compound; case; theory; remark; result
a stack of MoS2, MoS2 and WS2 (bottom to top) in AbA BaB CbC stacking; sites lettered from the bottom, anions in capitals, strained to a common lattice; rev-vdW-DF2; not checked against measurements; "distance between neighboring atomic planes at the interface of layers 1 and 2 from the bottom 3.041 angstrom; distance between neighboring atomic planes at the interface of layers 2 and 3 from the bottom 3.033 angstrom"
bare (110) face of molybdenum; "tetrakis(dimethylamido)molybdenum adsorbed on a full inhibitor layer of aniline (bound by aniline → C6H6N* + ½ H2; 2.6 per nm²), 1.54 nm² of surface per supercell"; transition-state theory on optB88-vdW//r²SCAN+rVV10; "not checked against measurements; with estimated vibrations"; "activation energy of non-dissociative desorption at 250 °C (Arrhenius) 0.78 eV; lg(k_des/s⁻¹), molecular desorption, T = 150 °C 9.3; lg(k_des/s⁻¹), molecular desorption, T = 250 °C 11.1; lg(k_des/s⁻¹), molecular desorption, T = 350 °C 12.3"